First-principles data

Task: estimate the ωB97X-D3(BJ) result for the gas-phase ligand exchange VOCl3 + Al(N(CH3)2)3 → VO(N(CH3)2)Cl2 + Al(N(CH3)2)2Cl.
Answer: entropy change of the reaction at 298 K and 1 bar 22.2 J/(mol K) and ΔZPE of reaction 1.8 kJ mol⁻¹

Task: estimate the DFT (PBEsol) result for the band of the antisymmetric Mo-O stretch of O bonded to two Al and Mo (mixed with the skeletal bend at Al bonded to six O; 2 modes per cell) at the reacting site after the step O-H* + (O)2MoF4* → (O)3MoF3* + HF (earlier: MoF6 binds at O-H and loses F as HF, then the grafted group loses F as HF to another O-H) on hydroxylated α-Al2O3(0001), with 15.3 bridging OH per nm² (1.4 nm² cell) (remark: not checked against measurements; the product may have lower forms; less sure, as it couples to atoms that were held).
Answer: infrared band strength per cell for out-of-plane polarisation 4.2 km/mol

Task: estimate the r2SCAN ΔSCF on r2SCAN+rVV10 geometries result for an O atom (in CH2O; bonded to C, and to 2 Ir of the surface) of the adsorbed product of the step OMe* → H2C=O* + H* (earlier: OMe is adsorbed alone) on clean Ir(111) (at a coverage of 0.98/nm²) (remark: the product may have lower forms).
Answer: O 1s core-level binding energy relative to E_F (calibrated against one experimental peak) 530.47 eV

Q: What does harmonic transition-state theory on RPBE//rev-vdW-DF2 give for the reaction SiH3N(CH3)2* → SiH2N(CH3)2* + H* on Si-terminated CoSi2(111) precovered with 2.7 Me-amd per nm² (1.49 nm² cell, Me-amd: N,N'-dimethylacetamidinate) (remark: an adsorbed state may be short-lived; the layer has a lower arrangement that the search missed; may be too fast, as any rise to the separated fragments isn't counted; the reactant is unbound in this method, so this means little)?
A: The 200 °C forward rate constant, log10(k/s⁻¹) is -1.9, the 300 °C forward rate constant, log10(k/s⁻¹) is 0.4 and the 400 °C forward rate constant, log10(k/s⁻¹) is 2.1.